According to r2SCAN+rVV10, the head-to-tail 90° domain wall on the (101) plane in Pca21 ZrO₂ (a twin that exchanges a and c, by the operation (c,b,a)) has a ⟨d(Zr)⟩ in the domain interior of 2.160 angstrom, a mean Zr bond length at the domain wall of 2.170 angstrom and an average Zr bond length at the saddle point of domain-wall motion of 2.191 angstrom.